ωB97M-V//r²SCAN+rVV10 gives the reaction O-H* + SiH2(NEt2)2 → O-SiH2(NEt2)* + HNEt2 (first ligand exchange) on chlorinated α-Al2O3(0001) with 5.1 terminal Cl/nm² and 5.1 bridging OH/nm² (in-plane supercell area 1.37 nm²) (remark: r2SCAN+rVV10 missed its lab check on barriers; the path ends above the lowest product, and the step's own rise may be far lower) an overall barrier (largest rise from any state to a later one, desorption included) of 2.52 eV.
rev-vdW-DF2 gives inward hopping of B at the Si termination of PtSi(011) (a, b, c labelled so that b < a < c, 1.3 B atoms per square nanometre, from the lowest-energy site no deeper than 2.37 Å to the lowest-energy site between 2.37 and 4.73 Å deep) (remark: not checked against measurements; a host atom moved far off its site) an overall barrier (without zero-point energy) of 1.30 eV, a zero-point correction to the barrier of -0.02 eV and a rate prefactor (300 °C) of 7.8e+12 s⁻¹.
rev-vdW-DF2//r²SCAN+rVV10 predicts that the ligand transfer F* + SiI(CH3)3 → I* + SiF(CH3)3, which hands I to a top Zn atom (originally bonded to 4 F and 1 O) on fluorine-passivated wurtzite ZnO(10-10) with 11.9 fluorine atoms per nm² (1.34 nm² slab cell) (remark: r2SCAN+rVV10 missed its lab check on barriers; a higher saddle may lie on the way; a more strongly bound state lies off this path; the surface is metastable, as it has a lower form) has an overall barrier (largest rise from any state to a later one, desorption included) of 0.41 eV.
HSE06-D3(BJ)//r²SCAN+rVV10 with a CCSD(T) cluster correction gives the etch step (*O)3SiF + HF(g) + NH3(g) → (*O)2SiF2 + *OH + NH3(g) (HF breaking the Si-O back bond, with NH3 as the proton's relay) on α-SiO2 (cristobalite) (101) functionalized with 4.9 NH2 groups per nm² (A_cell = 1.63 nm²) (remark: r2SCAN+rVV10 missed its lab check on barriers; a better way to the gas may need less; the surface is metastable, as it has a lower form) an overall barrier (largest rise from any state to a later one, desorption included) of 1.17 eV.
RPBE on rescaled rev-vdW-DF2 geometries gives inward diffusion of O at the Si-terminated TaSi2(10-12) surface (the most weakly bound atom of an adsorbed layer of 9.8 O atoms/nm² (10 per cell), with the others left on the surface, from its most stable site up to 2.15 Å deep to that 2.15 to 4.3 Å deep) (remark: not checked against measurements; the saddle leads to a state with a displaced host atom) an overall barrier (without zero-point energy) of 3.76 eV.
RPBE//r²SCAN+rVV10 gives the ligand transfer F* + Ga(NMe2)3 → NMe2* + GaF(NMe2)2, which hands NMe2 to a top In atom (originally bonded to 3 O and 3 F) on F-covered bixbyite In2O3(111) with 3.4 F atoms per nm² (1.78 nm² slab cell) (remark: r2SCAN+rVV10 missed its lab check on barriers; a higher saddle may lie on the way; its electronic state is in doubt; the product has a lower form; the reagent may bind far more strongly at the surface's O) an overall barrier (largest rise from any state to a later one, desorption included) of 2.26 eV.
r²SCAN+rVV10 gives the reaction O-H* + MgCp2 → O-Mg(C5H5)* + CpH (first ligand exchange) on hydroxylated anatase TiO2(001), with 4.7 terminal OH per nm² (1.28 nm² cell) (remark: this method missed its lab check on barriers; the path ends above the lowest product, and the step's own rise may be far lower) an overall barrier (largest rise from any state to a later one, desorption included) of 0.48 eV.
rev-vdW-DF2//r²SCAN+rVV10 predicts that the ligand transfer F* + SiCl(CH3)3 → Cl* + SiF(CH3)3, which hands Cl to a top Al atom (originally bonded to 5 F) on (01-12) surface of α-AlF3 at its pentacoordinate site (1.92 nm² slab cell) (remark: r2SCAN+rVV10 missed its lab check on barriers; a more strongly bound state lies off this path; the ligand ends on another atom) has an overall barrier (largest rise from any state to a later one, desorption included) of 0.96 eV.
r²SCAN+rVV10 on rescaled rev-vdW-DF2 geometries gives inward diffusion of P at the Si/Ti-terminated Ti5Si3(0001) surface (2.1 P atoms/nm², from its most stable site up to 2.15 Å deep to that 2.15 to 4.3 Å deep) (remark: not checked against measurements; the slab may have a lower magnetic state) an overall barrier (without zero-point energy) of 3.67 eV.
BEEF-vdW on rescaled rev-vdW-DF2 geometries gives inward diffusion of O at the W(110) surface (the most weakly bound atom of an adsorbed layer of 5.3 O atoms/nm² (3 per cell), with the others left on the surface, from its most stable site on the surface to that up to 2.15 Å deep) (remark: not checked against measurements; the saddle leads to a state with another adatom moved) an overall barrier (without zero-point energy) of 4.26 eV.
RPBE//r²SCAN+rVV10 gives the etch step *Hf + *OH + HF(g) + HF(g) → *Hf-F + HF(g) + H2O(g) (HF turning OH into H2O, with a second HF as the proton's relay) on hydroxylated monoclinic HfO2(-111), with 2.3 terminal OH and 2.3 bridging OH per nm² (1.31 nm² cell) (remark: not checked against measurements; a better way to the gas may need less; no saddle was found) an overall barrier (largest rise from any state to a later one, desorption included) of 1.09 eV.
HSE06-D3(BJ)//r²SCAN+rVV10 gives the ligand transfer F* + Si(CH3)4 → CH3* + SiF(CH3)3, which hands CH3 to a top Li atom (originally bonded to 5 F) on LiF (100) (1.18 nm² slab cell) (remark: r2SCAN+rVV10 missed its lab check on barriers; a lower path may exist; includes a rearrangement after desorption) an overall barrier (largest rise from any state to a later one, desorption included) of 2.94 eV.